First-principles data

pre-perovskite TiPbO3, +1.5% biaxial strain in the (001) plane, other dimensions held
functional: PBE
mean electron effective mass: 1.08 electron masses

Al2NiCo (space group Cmcm), +2% biaxial strain in the (001) plane, other dimensions held
functional: MACE-MPA-0 (machine-learned potential)
energy relative to the unstrained cell: 11.60 meV/atom
mean in-plane stress, positive in tension: 7.386 GPa